Computed values

Formula; Space group; System; Theory; Remark; Result
CuAu-ordered GaAlAs2; P-4m2; -; PW91; -; V/N 23.7 A^3/atom
ordered Ge0.25Si0.75O2; P-4; -; HSE06@PBE; -; "computed max. energy gap near EF 6.943 eV; computed HOMO-LUMO gap 6.943 eV"
TaMoN; P4/nmm; (100) surface, 4.6 Å film; DFT (r2SCAN); -; DOS within ~0.2 eV of EF 0.604 states/eV per atom
(001)-oriented MgC2 surface; I4/mmm; 11.3 Å film; DFT-PBEsol; -; computed Eg^dir 2.667 eV
ThCo2As2; P4/nmm; -; DFT-PBEsol; -; "unit-cell edge length a 4.134 Å; c 9.240 Å; density 10.51 g cm⁻³; mean nearest-neighbor separation 2.493 Å; min. internuclear distance 2.323 Å"
AlIn2N3; Cmc21; -; MACE-MPA-0+D3(BJ) (machine-learned potential); -; "ω_max(Γ) of the simulation cell 681.0 cm-1; enthalpy of mixing ΔH_mix from the P63mc end members AlN and InN 8.558 meV/atom"
AuAg; -; (11-20)-oriented slab, about 9 Å thick ({110} on the underlying cubic axes), with Pd for the outermost Ag; DFT-PBE; -; DOS within ~0.2 eV of EF 0.344 states/eV per atom
W2MoReS8; Pmm2; neutral W vacancy (site 1 of 2), 24-atom cell, from the pure elements; PET-OMat-S (machine-learned potential); doubtful: it includes the strain energy of another functional's geometry; defect formation energy 5.73 eV
(11-20)-oriented Co2GaAl2 surface; P3m1; 8.0 Å film; DFT-PBEsol; -; surface energy γ 1.89 J/m²
Ta2NbN3; Amm2; Cl at the N position (next to 2 Nb and 4 Ta), 1 in 15; DFT-PBEsol; -; DOS within ~0.4 eV of EF 0.194 states/eV per atom
CsLiTeO4; I-4; -; DFT-PBE; -; computed Eg 2.85 eV
(11-20)-oriented Sc2V surface; P-6m2; 4.7 Å film; DFT-PBEsol; -; "mean nearest-neighbor separation 2.635 Å; vertical distance between the film's topmost and bottommost nuclei 2.843 Å; min. internuclear distance 2.574 Å"
(11-20)-oriented hexagonal delafossite CuScO2 surface; -; 4.8 Å film; DFT-PBEsol; -; "mean nearest-neighbor separation 1.880 Å; vertical distance between the film's topmost and bottommost nuclei 3.071 Å; min. internuclear distance 1.827 Å"
KLi4NbO5; P-1; -; r²SCAN+D3(BJ)-ATM; -; "computed max. energy gap near EF 4.495 eV; computed HOMO-LUMO gap 4.495 eV"
NiClI; R3m; -; DFT (LDA); without LO-TO splitting; top zone-centre optical mode 233 cm-1
RhCoNiAl3; Immm; neutral Co-on-Rh antisite, 24-atom cell; DFT-PBEsol; doubtful: the result may have an error that comes from the set-up or the analysis; average outward relaxation of the first-neighbor shell around the defect -0.027 Å
InGa3Al2P2As4; P1; -; PET-MAD-S 1.6 (machine-learned potential); -; V/N 22.8 A^3/atom
(001)-oriented W2Mo surface; I4/mmm; 4.7 Å film; DFT-PBEsol; -; surface energy γ 4.51 J/m²
(110)-oriented zinc-blende HgSe surface; -; 19.9 Å film; DFT-PBE; -; "mean nearest-neighbor separation 2.668 Å; vertical distance between the film's topmost and bottommost nuclei 18.09 Å; min. internuclear distance 2.633 Å"
SrPbHfZrO6; R3m; -; DFT-PBEsol; -; formation energy per atom -2.99 eV per atom
(11-20)-oriented Hf2PtNiGe2 surface; R3m; 4.2 Å film; DFT-PBE; -; valence band maximum below the vacuum level 4.05 eV
NbMo3S5Se3; P3m1; -; PBE+D3(BJ); -; DOS within ~0.4 eV of EF 0.203 states/eV per atom
In6TeS2Se3; -; nanosheet; DFT-PBE; -; "mean nearest-neighbor separation 2.647 Å; out-of-plane distance between the outermost atoms 5.636 Å; unit-cell edge length a 7.054 Å; average distance from Te to its 3 nearest neighbors 2.865 Å; average distance from S to its 3 nearest neighbors 2.566 Å"
NiB; Cmcm; (001) surface, 7.4 Å film; DFT (LDA); -; work function φ 5.37 eV